{"formula": "Sr2LaCu3O6", "sg": "P4/mmm", "xc": "r²SCAN", "DOS effective mass md* of the conduction band [m0]": 2.0, "conduction band effective density of states Nc at 300 K [cm^-3]": 6.9e+19, "energy distance to the next-lowest conduction band with the same spin orientation [eV]": 0.00, "hole effective mass mp* [m0]": 5.2, "mdh* [m0]": 12, "hole effective density of states (Nv) at 300 K [cm^-3]": 1.1e+21}
{"formula": "orthorhombic Mn-Co-Ir compound Mn6Co5Ir", "sg": "Immm, orthorhombic", "xc": "r²SCAN", "mean Bader atomic volume of manganese [Å^3]": 10.4, "mean Bader atomic volume of cobalt [Å^3]": 12.4, "mean Bader atomic volume of iridium [Å^3]": 18.7}
{"formula": "monoclinic Zr5TaC6 (zirconium tantalum carbide)", "sg": "C2/m, monoclinic", "xc": "r²SCAN", "E_form [eV/atom]": -0.98}
{"formula": "rhombohedral Co-Pd-Sn compound CoPd2Sn4", "sg": "R-3m, rhombohedral", "xc": "r²SCAN", "plasma energy [eV]": 3.82, "√⟨v_F²⟩ [×10⁵ m/s]": 5.18, "product of resistivity and mean free path [×10⁻¹⁶ Ω m²]": 19.0, "lowest plasma frequency ωp [eV]": 2.27, "ωp,max [eV]": 4.39, "product of resistivity and electron mean free path along the most favourable axis [×10⁻¹⁶ Ω m²]": 14.7}